Calculated properties

Calculations on the (C_O + Mg_Si) complex in α-quartz SiO2 (P3_221, No. 154) with HSE06 (remark: C_O–Mg_Si(+2) has rearranged away from the named sites; C_O–Mg_Si(+2) may not be converged) yield a net spin moment at charge +2 of 0 μB.
Calculations on Sn on Ga's site in InGaZnO4 (P2/m) (an ordered alloy) with HSE06 yield a net spin moment at charge +1 of 0 μB.